Computed values

crystal, system, functional, remark, "min. W-Ni interatomic distance, d_min [Å]", "min. W-Si interatomic distance, d_min [Å]", q_Bader(W solute) [e], expansion normal to the boundary relative to the clean boundary [Å]
W on the Si site at the (101) twin boundary in MnP-type NiSi, 0.99 solute atoms per nm², r2SCAN meta-GGA, a lower structure may exist, 2.40, 2.77, 0.87, 0.02